Q: What does DFT (PBEsol) give for Al_Hg in Cd2HgS3 (space group #119) (1 in every 5 substituted)?
A: The lattice constant a is 4.138 Å, the lattice constant c is 17.41 Å, the mean distance from the doped site to its 4 nearest neighbours is 2.290 Å and the change in volume per atom is -0.829 %.

Q: What does optB88-vdW give for Si_C in Hf5C2N3 (space group #166) (16.7% Si substitution)?
A: The density of states within about 0.4 eV of the Fermi level is 0.255 states/eV per atom.

Task: estimate the DFT (PBEsol) result for Mg4S2SeTe (space group P3m1).
Answer: volume 25.8 Å³/atom

Q: What does r2SCAN meta-GGA give for S_P (next to 3 Al and 1 P) in GaAlP2 (space group #160) (1 in every 14 substituted)?
A: The computed gap between filled and empty levels is 0.132 eV.

Q: What does HSE06 hybrid DFT give for a nanosheet of WMoTe4 (in-plane strain ε_xx = ε_yy = +0.8%)?
A: The ionization energy is 5.17 eV.

Q: What does DFT (PBE) give for a NiZnAl2(100) slab (space group #11) (18.6 Å thick film)?
A: The computed band gap is 0.00 eV.

Task: estimate the DFT (PBEsol) result for a GaInPSb(11-20) slab (space group #160) (4.2 Å thick film).
Answer: surface energy 0.49 J/m2

Task: estimate the DFT (PBEsol) result for Sn_In in InAlO3 (space group #155) (1 in every 8 substituted).
Answer: substitution energy 1.33 eV

Q: What does DFT (PBE) give for the (110) surface of TaTiRu2 (space group P4/mmm) (6.6 Å film)?
A: The computed band gap is 0.00 eV.

Task: estimate the DFT-LDA result for a clinoenstatite-type MgGeO3(001) slab (5.1 Å thick film) (remark: doubtful: the cells may differ in a second way, such as a distortion that only some of them made, so their differences needn't come from the stated change).
Answer: electron affinity 4.00 eV

Measurements on bulk SiO2 (amorphous, fused silica) find a band gap of 9.0 eV (298 K).
Task: estimate the PBE+D3 result for the (001) surface of α-cristobalite SiO2 (space group P41212) (8.8 Å film).
Answer: computed band gap 3.67 eV

Task: estimate the revPBE result for an α-Ga2O3(0001) slab (space group #167) (6.7 Å thick film) (remark: doubtful: it includes the strain energy of another functional's geometry).
Answer: surface energy 1.11 J/m2

When SnO2 (P42/mnm) is measured, the electron affinity is 4.8 eV.
Task: estimate the WC result for a rutile SnO2(001) slab (space group #136) (8.0 Å thick film).
Answer: electron affinity 5.90 eV

Task: estimate the DFT (PBE) result for Ge_Bi in ScBiO2Te (space group #107) (1 in every 5 substituted).
Answer: substitution energy 0.07 eV

Task: estimate the DFT (PBE) result for a PbSnTe2(110) slab (space group #123) (13.0 Å thick film) (remark: doubtful).
Answer: surface energy 0.05 J/m2

Q: What does DFT-LDA give for Mg4Si3GeN8 (space group #1)?
A: The mean distance from Si to its 4 nearest neighbours is 1.747 Å.

Task: estimate the DFT (PBE) result for PtCuAl4 (space group #97) (remark: doubtful: it includes the strain energy of another functional's geometry).
Answer: energy of formation -0.43 eV/atom

Task: estimate the DFT-LDA result for a TiN(001) slab (8.4 Å thick film) (remark: doubtful: it includes the strain energy of another functional's geometry).
Answer: surface energy 1.85 J/m2

Q: What does TPSS give for InGaSe2 (space group #160)?
A: The hole mass (harmonic mean over directions) is 0.157 m_e.

Q: What does MEAM (force field) give for MnFeNi2 (space group #99)?
A: The shear modulus (Hill average) is 59.62 GPa, the Young's modulus (Hill average) is 159.7 GPa, the elastic constant C11 is 282.4 GPa, the elastic constant C12 is 81.26 GPa, the elastic constant C13 is 136.8 GPa and the elastic constant C33 is 220.0 GPa.

Q: What does DFT-LDA give for Ta2TeSe2S (space group #156) (remark: doubtful: it includes the strain energy of another functional's geometry)?
A: The energy of formation is -0.76 eV/atom.

Q: What does DFT (PBEsol) give for Ti_Ta in Ta3CN2 (space group #155) (1 in every 12 substituted)?
A: The density of states within about 0.4 eV of the Fermi level is 0.472 states/eV per atom.

Q: What does DFT (PBE) give for a SnGe4(100) slab (space group #12) (d_slab = 12.1 Å, hydrogen termination)?
A: The computed band gap is 0.37 eV.

Q: What does SevenNet-l3i5 (machine-learned potential) give for Ba2TeS (space group #123)?
A: The energy of mixing from BaS and BaTe in the Fm-3m structure is 70.45 meV/atom.

Task: estimate the PET-OMat-S (machine-learned potential) result for PtNiGeSi (space group #99).
Answer: volume 14.1 Å³/atom

Q: What does DFT (PBEsol) give for a (101) slab of HfO2 (slab thickness of about 9 Å)?
A: The electron affinity is 2.61 eV.

Task: estimate the HSEsol result for the (100) surface of Mg2CdHg2S5 (space group I-4m2) (6.1 Å film) (remark: doubtful: the cells may differ in a second way, such as a distortion that only some of them made, so their differences needn't come from the stated change).
Answer: computed band gap 2.44 eV

Task: estimate the HSEsol result for V_Mn× in MnNiTi2O6 (space group #146) (supercell size: 40 atoms) (remark: doubtful).
Answer: computed widest gap near the Fermi level 1.111 eV

Task: estimate the DFT (PBEsol) result for Ta_Ti× in TiTaAlC (space group #186) (relative to the pure elements, supercell of 32 atoms) (remark: doubtful: it includes the strain energy of another functional's geometry).
Answer: defect formation energy 0.39 eV

Task: estimate the DFT (PBE) result for Al substituting for Si (site 2 of 2) in Pd2Si (space group P31m) (1 in 9).
Answer: density of states within about 0.4 eV of the Fermi level 0.266 states/eV per atom

Q: What does DFT (PBEsol) give for a CrCo(110) slab (space group #123) (3.5 Å thick film) (remark: doubtful)?
A: The mean distance to the nearest neighbour is 2.289 Å, the distance between the film's outermost nuclei is 1.552 Å and the shortest distance between two atoms is 2.268 Å.

Task: estimate the rVV10 result for CsCl-type YIn.
Answer: density of states within about 0.4 eV of the Fermi level 0.649 states/eV per atom, shear modulus (Hill average) 21.82 GPa, Young's modulus (Hill average) 58.16 GPa, elastic constant C11 66.94 GPa, elastic constant C12 53.52 GPa and elastic constant C44 45.37 GPa